* gas-phase dissociative ionization e⁻ + Mo(NtBu)(NMe2) → Mo(NtBu) + NMe2⁺ + 2 e⁻: B2GP-PLYP-D3(BJ)//ωB97X-D3(BJ) (remark: not checked against measurements; a ground state's spin is unsure; spin-contaminated; the ion is taken intact, though it has a lower isomer) thermodynamic threshold energy at 0 K 12.48 eV
* NiSi (nickel monosilicide) (Pnma), iron on the silicon site (Fe$_{Si}$), chemical potentials bounded by the elemental phases or spontaneous vacancy formation, competing compounds not considered: RPBE on r²SCAN geometries (remark: not checked against measurements) solution energy of Fe under Ni-rich conditions, relative to bulk Fe 0.62 eV, solution energy of Fe under Si-rich conditions, relative to bulk Fe 1.55 eV
* bare Ir(111) slab, C atom (in C14H17Ru; bonded to 2 H and 2 C; one of 2 alike) of the adsorbed product of the step Ru(EtCp)2 → C14H17Ru* + H* (Ru(EtCp)2 dissociates at a C-H bond of an ethyl's CH3), coverage 0.98 × 10¹⁴ cm⁻²: PBEsol ΔSCF on r²SCAN+rVV10 geometries (remark: not checked against measurements; the product may have lower forms) core-level C 1s binding-energy shift (relative to C bonded to 2 H and 2 C in gaseous Ru(EtCp)2, after adding the adsorbate-free surface's work function) -0.43 eV
* wurtzite GaN doped with 8.33% Lu on the cation sites, (0001)-oriented film at +2% biaxial strain, single Ga$_{44}$Lu$_{4}$N$_{48}$ special quasirandom structure: r2SCAN (remark: not checked against measurements) longitudinal sound velocity v$_{33}$^D 7.09 km/s